First-principles data

hydroxylated α-Al2O3(0001), with 15.3 bridging OH per nm², C atom (in a molecule with no bond to the surface; bonded to 2 H, N and C; one of 4 alike) of intact adsorbed Hf(NEtMe)4, coverage 0.73 per nm² by r2SCAN+rVV10 → d_C-H 1.10 Å, d_C-N 1.47 Å, interatomic distance between bonded C atoms 1.53 Å, height above the topmost non-hydrogen atom of the adsorbate-free surface 3.1 Å